{"formula": "MoCp(NO) adsorbed on Mo(110)", "xc": "rev-vdW-DF2", "shortest molybdenum-molybdenum bond from adsorbate to surface [angstrom]": 2.54, "smallest bond length between C of the adsorbate and Mo of the surface [angstrom]": 2.67, "smallest bond length between N of the adsorbate and Mo of the surface [angstrom]": 2.02, "smallest bond length between O of the adsorbate and Mo of the surface [angstrom]": 2.09, "r_max(Mo–C), adsorbate-internal bonds [angstrom]": 2.38, "longest intra-adsorbate C-C bond length [angstrom]": 1.44}
{"formula": "Mo(NH2)(HF) adsorbed on Mo/N-terminated β-Mo2N(001)", "xc": "rev-vdW-DF2", "remark": "some starts fell apart, so it may be short-lived", "shortest molybdenum-molybdenum bond from adsorbate to surface [angstrom]": 2.27, "smallest bond length between N of the adsorbate and Mo of the surface [angstrom]": 2.17, "Mo-F bond length of the adsorbed species [angstrom]": 2.36, "F-H bond length of the adsorbed species [angstrom]": 0.99, "Mo-N bond length of the adsorbed species [angstrom]": 2.10, "N-H bond length of the adsorbed species [angstrom]": 1.03}
{"formula": "Mo((CH3)3CN)2(N(CH3)2)2 adsorbed on Si-terminated Mo3Si(110)", "xc": "rev-vdW-DF2", "shortest molybdenum-molybdenum bond from adsorbate to surface [angstrom]": 2.75, "smallest bond length between Mo of the adsorbate and Si of the surface [angstrom]": 2.80, "smallest bond length between N of the adsorbate and Mo of the surface [angstrom]": 2.12, "smallest bond length between N of the adsorbate and Si of the surface [angstrom]": 1.84, "d(C–C) in the adsorbate [angstrom]": 1.54, "r_max(Mo–N), adsorbate-internal bonds [angstrom]": 2.36}